DFT results

[r2SCAN+rVV10//rev-vdW-DF2] solid Ga2(C7H10F6NO2)2(Me)4 (C7H10F6NO2 has SMILES COCCNCC([O-])(C(F)(F)F)C(F)(F)F), molecular crystal, space group P21/c, 2 formula units per primitive cell, hypothetical packing copied from the In analogue (remark: the same calculation in rev-vdW-DF2 missed its lab check on differences between like compounds; melting and decomposition are ignored; the molecule's bonds changed as the crystal relaxed, so its structure may be wrong; the molecule's bonding changes as it leaves the crystal): log10 VP (Pa, 25 °C) = -3.1, log10 VP (Pa, 75 °C) = -0.2, log10 VP (Pa, 125 °C) = 2.0, sublimation temperature at 1 Torr vapor pressure = 401 K
[r2SCAN+rVV10//rev-vdW-DF2] Ga(iPr-guan)3 (solid), hypothetical P-1 molecular crystal with 2 formula units in the primitive cell, packing taken from the In analog (remark: the same calculation in rev-vdW-DF2 missed its lab check on differences between like compounds; melting and decomposition are ignored): log10 VP (Pa, 25 °C) = -9.5, log10 VP (Pa, 175 °C) = -0.5, log10 VP (Pa, 225 °C) = 1.3, log10 VP (Pa, 275 °C) = 2.7, sublimation temperature at 1 Torr vapor pressure = 527 K
[PBE0-D4//rev-vdW-DF2] solid Li2(hmds)2(C4H10O)2 (C4H10O has SMILES CCOCC), molecular crystal, space group P-4n2, Z = 2 in the primitive cell (remark: the same calculation in rev-vdW-DF2 missed its lab check on differences between like compounds; melting and decomposition are ignored; this method overstates metal-organics' vapor pressures, on average over tenfold; a very soft mode may overstate the entropy and pressure): log10 VP (Pa, 25 °C) = -3.1, log10 VP (Pa, 125 °C) = 2.3, log10 VP (Pa, 175 °C) = 4.1, log10 VP (Pa, 225 °C) = 5.5, sublimation temperature at 1 Torr vapor pressure = 394 K
[r2SCAN-D4//rev-vdW-DF2] solid Re(Et)O3, molecular crystal, space group P21/c, 4 formula units per primitive cell (remark: the same calculation in rev-vdW-DF2 missed its lab check on differences between like compounds; melting and decomposition are ignored; this method overstates metal-organics' vapor pressures, on average over tenfold): log10 VP (Pa, -50 °C) = -1.9, log10 VP (Pa, 0 °C) = 1.2, log10 VP (Pa, 25 °C) = 2.3, log10 VP (Pa, 50 °C) = 3.2, sublimation temperature at 1 Torr vapor pressure = 294 K